formula & space group & case & method & remark & isotropic ²⁷Al HFCC [MHz] & ²⁷Al anisotropic hyperfine constant b (A∥ = a + 2b) [MHz] \\
\hline
theta-alumina & C2/m & vacancy–Mg complex (V$_{O}$–Mg$_{Al}$), charge 0, spin 1/2, on the O site with 3 Al at a mean 1.83 Å and the Al site with 6 O at a mean 1.93 Å, about C1 symmetry, nucleus: Al with 5 O at 1.85 to 1.91 Å, 3.45 Å from the atom with the most spin & r²SCAN on HSE06 geometries & this charge is never the stable one; the isotropic part lacks core polarization & 46.6 & 5.77 \\
aluminum nitride & - & vacancy–Zr complex (V$_{N}$–Zr$_{Al}$), charge +1, spin 1/2, about Cs symmetry, nucleus: Al with 3 N at 1.86 to 1.90 Å, 2.91 Å from the atom with the most spin & PBEsol on HSE06 geometries & the isotropic part lacks core polarization & 109 & 13.6 \\